Computed values

crystal & symmetry & functional & remark & ΔH$_f$ [eV per atom] \\
\hline
La$_2$LuY$_3$Bi$_6$ & #12 & DFT-r2SCAN & - & -1.15 \\
CdGa4Sb4S & R3m & MS0 & - & -0.24 \\
Rh$_5$Pd & #123 & DFT-r2SCAN & - & 0.03 \\
Ge$_2$BiSbTe$_5$ & #8 & DFT-r2SCAN & - & -0.07 \\
SrYIr$_4$ & #216 & DFT-r2SCAN & - & -0.59 \\
In$_3$AlN$_3$As & #25 & DFT-HSE06 & - & -0.08 \\
Bi$_2$Sb$_2$S$_3$Te$_3$ & #166 & r²SCAN+D3(BJ) & - & -0.30 \\
Cs2MgI2Cl2 & I4/mmm & DFT-PBEsol & - & -1.79 \\
Cu$_2$InAlS$_4$ & #121 & PET-OMAD-S (machine-learned potential) & - & -0.67 \\
KNaMg$_2$Bi$_2$ & #99 & AM05 & - & -0.41 \\
Al$_3$InAsSb$_3$ & #8 & rSCAN & doubtful: it includes the strain energy of another functional's geometry & -0.33 \\
NbTeS$_4$ & #12 & rVV10 & - & -0.53 \\
KAg$_2$PTe$_4$ & #121 & optPBE-vdW & - & -0.19 \\
CaHfN$_2$ & #129 & DFT-PBEsol & - & -1.48 \\
Nb2TaVC2 & Cm & AM05 & doubtful: it includes the strain energy of another functional's geometry & -0.55 \\
Ti$_4$W & #87 & DFT-r2SCAN & - & 0.04 \\